First-principles data

* tetragonal Ga4N2PAs in No. 121: HISS calculated E_gap 0.35 eV
* tetragonal LuTeCl in No. 129, using the CeTeCl cell parameters: rMS-RPBEl calculated direct gap E_g,dir 1.144 eV
* NbRuSb half-Heusler, ε_biax = -1.2% in the (001) plane: r2SCAN D_calc 9.075 g cm⁻³, mean nearest-neighbour (NN) spacing 2.658 angstrom, minimum first-shell distance around Ru 2.658 angstrom, distance from Ru to its farthest first-shell neighbor 2.658 angstrom, lattice strain perpendicular to the (001) planes 1.167 %
* tetragonal ordered Hf0.5Zr0.5Au in No. 99: LDA mean atomic volume 18.4 Å³ per atom